When HfGeO4 [Cmmm] (biaxially strained by +3% in the (001) plane, cell otherwise fixed) is calculated with DFT-r2SCAN, the mean nearest-neighbour distance is 1.977 Å, the minimum first-shell coordination distance d_min of O is 1.955 Å and the longest O bond length in the first coordination shell is 2.163 Å.
We ran DFT (LDA) on In5AlP4Sb2 [P3m1] and found that its V/N is 26.8 Å^3/atom.
When Fe6AlGe [P4/mmm] is calculated with DFT-PBEsol, the polycrystalline shear wave velocity is 3.194 km s⁻¹ and the θD from the mean sound velocity is 470.5 K.
We ran DFT-PBEsol on WZr2TiN4 [Pmm2] (remark: without LO-TO splitting) and found that its highest Γ-point phonon frequency is 674 cm-1.
We ran PBE0 on CuBiSe2 [R3m] (remark: doubtful) and found that its computed minimum direct band gap is 1.289 eV.
We ran r2SCAN+rVV10 on Sn2CdO2Cl2 [C2/m] and found that its mass density is 5.098 g/cm³, its mean nearest-neighbour distance is 2.313 Å, its a is 12.52 Å, its lattice parameter b is 3.641 Å, its unit cell dimension c is 8.002 Å and its conventional-cell β is 126.1 degrees.
When Ir2CuAl [Fm-3m] is calculated with DFT-r2SCAN (remark: without LO-TO splitting), the highest Γ-point phonon frequency is 325 cm-1.
We ran PET-MAD-S 1.6 (machine-learned potential) on MgLa2 [Cmcm] (remark: doubtful: it relaxed to a cell whose proportions differ from the given one's by over 8%) and found that its ΔEf is -0.09 eV atom⁻¹.
When Hg7S5Te2 [R3m] is calculated with Stillinger-Weber (force field), the V/N is 27.2 Å^3/atom.
When TiHfW2N4 [Pmm2] is calculated with DFT (LDA), the total magnetic moment per atom is 0.00 μB per atom.
When MoPt3 [Pmmn] (+1.6% biaxial strain parallel to (100)) is calculated with DFT-PBEsol, the computed energy gap is 0.00 eV.
When Hf2TiS3Se3 [P3m1] is calculated with optPBE-vdW, the ΔEf is -1.47 eV atom⁻¹.
When Ag2B [P6_3/mmc] is calculated with SevenNet-0 (machine-learned potential), the lowest optical-branch frequency at the BZ center (negative for an imaginary mode) is -36.12 cm-1.
We ran optB88-vdW on W2TiSi2C5 [P3m1] and found that its ΔEf is 0.16 eV atom⁻¹.
We ran PBEsol+DMFT on CaRu2S6 [P-31m] and found that its max. long-lived d moment (PM state) is 0.042 Bohr magnetons and its highest instantaneous on-site magnetic moment of the d electrons is 1.335 Bohr magnetons.
When Fe3GaSi2 [P6/mmm] (biaxially strained by +1.6% in the (0001) plane, cell otherwise fixed) is calculated with TM, the total magnetic moment per atom is 0.00 μB per atom.
When Sn3Ge3S3TeSe2 [Cm] is calculated with LAK (remark: doubtful: it includes the strain energy of another functional's geometry), the ΔEf is -0.22 eV atom⁻¹.
We ran DFT-HSE06 on BaTi2N3 [Immm] (on the lattice of CaTi2N3) and found that its DOS near EF (about ±0.2 eV) is 0.218 states/eV per atom.
When AuGaSSe [Cm] is calculated with optB88-vdW (remark: doubtful: it includes the strain energy of another functional's geometry), the ΔEf is -0.24 eV atom⁻¹.
We ran DFT (LDA) on TiPtNiZn [I-4m2] (remark: doubtful: the average over energy may be far from the value at the Fermi level itself, and can even change the other way) and found that its DOS near EF (about ±0.2 eV) is 0.685 states/eV per atom.
When CdBeZn2O4 [I-42m] is calculated with MS0, the computed energy gap is 1.46 eV.
When YRhC2 [Amm2] is calculated with DFT-PBEsol, the bulk modulus is 167 GPa.
We ran DFT-HSE06 on LaRu2Ga3 [P6/mmm] and found that its computed energy gap is 0.00 eV.
We ran DFT-HSE06 on W2AlNi [Pmm2] (at the lattice parameters of W2IrNi) and found that its DOS near EF (about ±0.2 eV) is 0.669 states/eV per atom and its ⟨vF⟩ is 3.037 10⁵ m/s.